PBEsol predicts that gallium at a substitutional site in silicon (Si) (Ia-3, No. 206) (1 in 64) (remark: doubtful) has a total spin moment m_s of the cell of 0.158 μ_B and a largest local magnetic moment (spin contribution) of 0.014 μ_B.

r2SCAN+rVV10 predicts that a substitutional indium impurity at the tin site in SrLa₂SnO₆ (P2₁/c, No. 14) (1 in 4) has a total spin moment m_s of the cell of 1 μ_B and a largest local magnetic moment (spin contribution) of 0.154 μ_B.

SOGGA11 predicts that a substitutional indium impurity at the strontium site in Sr₄GeS₅ (I4, No. 79) (1 in 16) has a total spin moment m_s of the cell of 1 μ_B and a largest local magnetic moment (spin contribution) of 0.340 μ_B.

DSH predicts that a neutral Mn interstitial in Cs2MnCl6 (Fm-3m) (36-atom cell) has a total spin moment m_s of the cell of 19 μ_B and a largest local magnetic moment (spin contribution) of 4.427 μ_B.

HSE06 gives a substitutional vanadium impurity at the sulfur site in RbTlS₂O₈ (R32, No. 155) (1 in 8) a total spin moment m_s of the cell of 1 μ_B.

r²SCAN predicts that a substitutional nitrogen impurity at the oxygen site (site 2 of 4) in Na₂BSO₄F₃ (P-1, No. 2) (6.25% N) has a total spin moment m_s of the cell of 1 μ_B and a largest local magnetic moment (spin contribution) of 0.521 μ_B.

LDA gives a substitutional sulfur impurity at the nitrogen site (next to 4 Sc) in ScAlN₂ (R3m, No. 160) (1 in 16) a total spin moment m_s of the cell of 1 μ_B and a largest local magnetic moment (spin contribution) of 0.215 μ_B.

PBEsol predicts that a substitutional lead impurity at the gallium site in chalcopyrite silver thiogallate (I-42d, No. 122) (1 in 16) (remark: doubtful: the moment doesn't fit the electron count, so bands are partly filled on this k-mesh) has a total spin moment m_s of the cell of 0.745 μ_B and a largest local magnetic moment (spin contribution) of 0.094 μ_B.

rVV10 predicts that a substitutional silicon impurity at the aluminum site (site 1 of 3) in InGa₄Al₃Se₈ (P3m1, No. 156) (1 in 12) (remark: doubtful: the moment doesn't fit the electron count, so bands are partly filled on this k-mesh) has a total spin moment m_s of the cell of 0.733 μ_B and a largest local magnetic moment (spin contribution) of 0.150 μ_B.

MGGAC gives neutral hydrogen at an interstitial site in La₃MnGaS₇ (P6₃, No. 173) (24-atom cell) (remark: not the ground state) a total spin moment m_s of the cell of 8.998 μ_B and a largest local magnetic moment (spin contribution) of 4.275 μ_B.

r2SCAN+D3(BJ) gives S substituting for Br in Sr2H2BrI (P4mm) (1 in 4) a total spin moment m_s of the cell of 1 μ_B and a largest local magnetic moment (spin contribution) of 0.680 μ_B.

M06-SX gives a substitutional bismuth impurity at the silicon site in InSiTe₃ (P-31m, No. 162) (16.7% Bi) a total spin moment m_s of the cell of 1 μ_B and a largest local magnetic moment (spin contribution) of 0.123 μ_B.

r²SCAN gives a substitutional fluorine impurity at the sulfur site (next to 1 Mo and 2 W) in WMoS₂Se₂ (Pmm2, No. 25) (1 in 8) a total spin moment m_s of the cell of 1 μ_B and a largest local magnetic moment (spin contribution) of 0.699 μ_B.

PBEsol predicts that Nb substituting for Pt in Ba4PtO6 (R-3c) (1 in 4) has a total spin moment m_s of the cell of 0.997 μ_B and a largest local magnetic moment (spin contribution) of 0.163 μ_B.

r²SCAN predicts that a substitutional nickel impurity at the copper site in NaCuTiS₃ (Pnma, No. 62) (1 in 8) has a total spin moment m_s of the cell of 1 μ_B and a largest local magnetic moment (spin contribution) of 0.738 μ_B.

HSE06 predicts that a neutral nickel monovacancy in Fe₆NiGaN₂ (Fm-3m, No. 225) (40-atom cell) has a total spin moment m_s of the cell of 62.92 μ_B and a largest local magnetic moment (spin contribution) of 2.707 μ_B.